Computed values

Task: estimate the PET-OMAD-S (machine-learned potential) result for TiVMo (Imma, no. 74).
Answer: shear modulus (Hill average) 47.53 GPa, Young's modulus (Hill average) 130.0 GPa, highest zone-centre vibration of the computed cell 430.4 cm⁻¹, Poisson's ratio (Hill average) 0.368, longitudinal speed of sound in a polycrystal 5.711 km/s and transverse speed of sound in a polycrystal 2.610 km/s

Task: estimate the PBEsol+D3(BJ) result for GeSSe (P3m1, no. 156).
Answer: volume 19.6 Å³ per atom

Q: What does SevenNet-l3i5 (machine-learned potential) give for CsSnClIBr (Pmmm, no. 47) (superlattice with a 2 + 2 repeat)?
A: The volume is 41.4 Å³ per atom.

Q: What does PBE+D3(BJ) give for an ultrathin sheet of InSbTe3 (parallel-stacked bilayer with Te directly above non-interfacial Te) (remark: doubtful)?
A: The electron affinity is 4.49 eV.